Simulation summary

Crystal & Space group & System & Method & Remark & Result \\
\hline
hexagonal Y$_{2}$O & P6$_{3}$mc & - & DFT-HSE06 & - & average volume per atom 20.5 Å³ per atom \\
monoclinic MoNbW$_{2}$C$_{2}$ & Pm & - & DFT-PBEsol & - & speed of sound (longitudinal, polycrystalline) 6.393 km s⁻¹; polycrystalline shear wave velocity 3.621 km s⁻¹; Debye temperature from elastic wave velocities 514.7 K \\
rhombohedral B$_{5}$P$_{3}$AsSb & R3m & - & DFT-PBEsol & - & Hill shear modulus 120.6 GPa; Young's modulus E in the Hill approximation 283.0 GPa; elastic modulus C$_{11}$ 308.3 GPa; elastic modulus C$_{12}$ 72.44 GPa; elastic modulus C$_{13}$ 45.42 GPa; elastic modulus C$_{33}$ 357.1 GPa \\
CsN2 & I4/mmm & on the lattice of CsO2 & DFT-HSE06 & - & computed bandgap 0.00 eV \\
tetragonal Mg$_{5}$SSe$_{4}$ & I4/mmm & (001) biaxial strain, ε = -1.5% & DFT-r2SCAN & - & average volume per atom 19.5 Å³ per atom \\
hexagonal BaPtSn & P-6m2 & - & DFT-PBEsol & - & ΔE$_{f}$ -0.74 eV atom⁻¹ \\
monoclinic PtSSe & C2/m & (100) biaxial strain, ε = +2.4% & r2SCAN+D3(BJ) & - & energy relative to the unstrained structure 14.70 meV/atom; avg. in-plane stress (+ = tension) 4.539 GPa \\
monoclinic Mg$_{2}$HfO$_{4}$ & C2/m & (100) biaxial strain, ε = -1.5% & DFT-PBEsol & without LO-TO splitting & top zone-centre optical mode 731 1/cm \\
cubic TiIrCoAl & F-43m & - & WC & doubtful: the average over energy may be far from the value at the Fermi level itself, and can even change the other way & N(E) within ~0.2 eV of E$_{F}$ 0.374 states/eV per atom; spin polarization near E$_{F}$ 78.15 % \\
orthorhombic RbBa$_{2}$TaO$_{5}$ & Immm & (010) biaxial strain, ε = -0.8% & evGW0@PBEsol & - & computed bandgap 4.95 eV \\
trigonal In$_{2}$Al$_{4}$Sb$_{3}$As$_{3}$ & P3m1 & - & HSEsol & - & computed min. direct gap 0.373 eV; directionally averaged hole effective mass (harmonic mean) 0.193 m₀ \\
rhombohedral scandium sesquiselenide (Sc$_{2}$Se$_{3}$) & R-3 & - & DFT-r2SCAN & - & average volume per atom 24.7 Å³ per atom \\
tetragonal TiTaNbRu$_{3}$ & P4mm & - & DFT-r2SCAN & - & average volume per atom 15.4 Å³ per atom \\
MgZn4Te5 & I-4m2 & - & DFT-HSE06 & without LO-TO splitting & top zone-centre optical mode 296 1/cm \\
tetragonal Au$_{3}$Li & P4/mmm & - & vdW-DF-cx & - & computed bandgap 0.00 eV \\
orthorhombic WRuCoPd & Pmmm & - & DFT-HSE06 & - & computed bandgap 0.00 eV \\